First-principles data

We ran r2SCAN meta-GGA on a (110) slab of orthorhombic K$_{2}$LiGaAs$_{2}$ in Cmce, #64 (9.6 Å thin film) and found that its surface energy per unit area is 0.44 J/m2.
We ran DFT (PBEsol) on a neutral missing Al atom (site 5 of 5) in monoclinic Ga$_{2}$Al$_{5}$P$_{5}$As$_{2}$ in Cm, #8 (28-atom supercell) and found that its avg. 1NN radial relaxation around the defect (+ outward, − inward) is -0.168 Å and its maximum host-atom displacement is 0.359 Å.
When substitutional F on the N site (next to 3 Mo and 2 Zr) in hexagonal ZrMoN$_{2}$ in P-6m2, #187 (substitution level 1/16) is calculated with HSE06 hybrid DFT, the substitution energy is -3.07 eV.
When substitutional In on the Ni site in rhombohedral BaNi$_{2}$As$_{2}$O$_{8}$ in R-3, #148 (substitution level 1/8) is calculated with r²SCAN+rVV10, the total spin moment per cell is 13.07 Bohr magnetons and the max. atomic spin moment m$_{s}$ is 1.675 Bohr magnetons.
We ran r2SCAN meta-GGA on Ge substituting for As in In6P4AsSb in P3m1 (1 in 4) (remark: doubtful) and found that its substitution energy is 1.03 eV.
When In5GaP4As2 in Cm is calculated with r2SCAN meta-GGA, the E$_{form}$ is -0.38 eV per atom.
When a slab model of the (10-10) surface of Ca$_{2}$Ag (roughly 7 Å in thickness, outermost Ca sites occupied by Mg) is calculated with optB86b-vdW, the work function Φ is 3.28 eV.
When a neutral Rh-on-Mg antisite (13-fold site) in tetragonal Mg$_{6}$RhAg in I4/mmm, #139 (72-atom supercell, elemental reference states) is calculated with r2SCAN meta-GGA (remark: doubtful), the formation energy is 0.10 eV.
We ran r2SCAN meta-GGA on orthorhombic YTaIr$_{2}$Sb$_{2}$ in Pmn2$_{1}$, #31 and found that its cell volume per atom is 21.5 A^3/atom.
When a (110) slab of tetragonal SrCa$_{2}$Al in P4/mmm, #123 (5.3 Å thin film) is calculated with DFT (PBEsol), the mean density of states in a window of roughly ±0.2 eV centred on E$_{F}$ is 1.034 states/eV per atom.
We ran HSE06 hybrid DFT on a (0001) slab of rhombohedral ZrTi$_{2}$Ni$_{9}$ in R-3m, #166 (18.7 Å thin film) and found that its work function Φ is 4.84 eV.
We ran DFT (PBEsol) on monoclinic Ca$_{2}$Hf$_{3}$O$_{8}$ in C2/m, #12 and found that its E$_{form}$ is -3.48 eV per atom.
We ran MEAM (force field) on tetragonal Ag$_{2}$Cu$_{7}$ in I4/mmm, #139 (remark: doubtful: it relaxed to a cell whose proportions differ from the given one's by over 8%; without LO-TO splitting) and found that its ω$_{max}$(Γ) is 223 1/cm.
When a (010) slab of orthorhombic KNaPdS$_{2}$ in Cmc2$_{1}$, #36 (22.0 Å thin film) is calculated with r2SCAN meta-GGA, the surface energy per unit area is 0.58 J/m2.
We ran DFT (PBEsol) on tetragonal TaCo$_{2}$Al$_{5}$ in I4/mmm, #139 and found that its cell volume per atom is 13.5 A^3/atom.
We ran r2SCAN meta-GGA on monoclinic RhTaO$_{4}$ in P2/c, #13 and found that its unit-cell parameter a is 4.542 Å, its unit-cell edge length b is 5.688 Å and its unit-cell parameter c is 5.122 Å.
We ran HISS on CaY2Ru in P4/mmm and found that its calculated E$_{g}$ is 0.00 eV.
When a neutral missing Sr atom (14-fold site) in triclinic Sr$_{3}$Ga$_{8}$ in P-1, #2 (44-atom supercell, Ga-rich conditions) is calculated with PET-OMat-S (machine-learned potential), the formation energy is 0.97 eV.
We ran DFT (PBEsol) on substitutional Hf on the Zr site (site 1 of 3) in monoclinic Zr$_{6}$TiC$_{7}$ in C2/m, #12 (substitution level 1/18) and found that its substitution energy is -0.14 eV.
We ran r2SCAN meta-GGA on substitutional Cd on the Al site (6-fold site) in monoclinic Y$_{3}$Ag$_{2}$Al$_{7}$ in C2/m, #12 (substitution level 1/21) and found that its substitution energy is 0.64 eV.
When a neutral missing Ga atom in hexagonal Hf$_{6}$CuGa$_{2}$ in P-62m, #189 (27-atom supercell, elemental reference states) is calculated with r2SCAN meta-GGA, the formation energy is 3.39 eV.
When a (101) slab of tetragonal FeCo$_{2}$Al$_{3}$ in P4/mmm, #123 (10.7 Å thin film) is calculated with r2SCAN meta-GGA, the work function Φ is 4.30 eV.
We ran GW (G0W0 from r²SCAN) on scandium aluminate perovskite in Pnma, #62 and found that its calculated max. energy gap near E$_{F}$ is 7.378 eV and its calculated E$_{LUMO}$ − E$_{HOMO}$ is 7.378 eV.
We ran PBEsol+DMFT on Mo2Sn3Te10 in C2/m and found that its calculated E$_{g}$ is 0.00 eV.
When a neutral missing Sn atom in rhombohedral Sc$_{2}$Pd$_{2}$Sn in R-3m, #166 (35-atom supercell, elemental reference states) is calculated with HSE06 hybrid DFT (remark: doubtful: it includes the strain energy of another functional's geometry), the formation energy is 3.63 eV.
When Pt8In15Fe in F-43m is calculated with revTPSS, the mean density of states in a window of roughly ±0.4 eV centred on E$_{F}$ is 0.465 states/eV per atom, the degree of spin polarisation around E$_{F}$ is -16.95 % and the max. atomic spin moment m$_{s}$ is 3.141 Bohr magnetons.
We ran DFT (PBEsol) on substitutional Ca on the Hf site in tetragonal Co$_{2}$HfSi$_{2}$ in I4/mmm, #139 (substitution level 1/5) and found that its mean density of states in a window of roughly ±0.4 eV centred on E$_{F}$ is 0.546 states/eV per atom.
When triclinic MgAg$_{2}$Al$_{2}$ in P-1, #2 is calculated with EAM (force field) (remark: doubtful: it relaxed to a cell whose proportions differ from the given one's by over 8%), the cell volume per atom is 18.3 A^3/atom.
When substitutional O on the N site in hexagonal Ba$_{3}$CrN$_{3}$ in P6$_{3}$/m, #176 (substitution level 1/12) is calculated with MS1, the mean density of states in a window of roughly ±0.4 eV centred on E$_{F}$ is 0.148 states/eV per atom, the degree of spin polarisation around E$_{F}$ is -5.47 %, the total spin moment per cell is 1.336 Bohr magnetons and the max. atomic spin moment m$_{s}$ is 0.844 Bohr magnetons.
We ran MACE-MPA-0 (machine-learned potential) on a neutral missing P atom (site 4 of 4) in monoclinic In$_{6}$AlP$_{7}$ in Cm, #8 (28-atom supercell, elemental reference states) and found that its formation energy is 2.42 eV.
We ran r2SCAN meta-GGA on a neutral K interstitial in KBaTa2O6 in Fm-3m (30-atom cell) and found that its maximum host-atom displacement is 1.085 Å.
Experimentally, undoped Sr3Ti2O7 (layered perovskite, I4/mmm) has a band gap of 3.2 eV. We ran HISS on S substituting for O (site 1 of 3) in Ruddlesden–Popper Sr3Ti2O7 in I4/mmm (1 in 28) and found that its calculated max. energy gap near E$_{F}$ is 3.456 eV and its calculated E$_{LUMO}$ − E$_{HOMO}$ is 3.456 eV.